Simulation summary

DFT (r2SCAN) gives Al3Pd2 [P-3m1] (D5₁₃, shear plane (10-11), shear direction [-12-10], other five stress components held at zero) (remark: the indices depend on the axes' setting, which may be turned 180° about c from the usual one) a stored elastic energy under 1.4% shear deformation of 0.8 meV/atom, a stored elastic energy under 3.5% shear deformation of 4.8 meV/atom, a stored elastic energy under 7% shear deformation of 18.6 meV/atom, a stored elastic energy under 10.5% shear deformation of 40.8 meV/atom, a stored elastic energy under 14% shear deformation of 70.8 meV/atom and a stored elastic energy under 17.5% shear deformation of 107.2 meV/atom. DFT (r2SCAN) predicts that an O atom (bonded to 4 Zn; 3.81 Å from the defect) at an O vacancy (charge +2; the missing O was bonded to 1 Ga and 2 Zn; nearest metals Zn at 1.8 Å, Zn at 1.8 Å, Ga at 2.9 Å, Zn at 3.1 Å and Zn at 3.5 Å) in a-GaZnO (Ga:Zn = 1:5) (remark: such values missed their lab check; a learned potential made the glass) has a ¹⁷O quadrupolar coupling constant C_Q of 2.73 MHz and an EFG asymmetry parameter η of 0.66.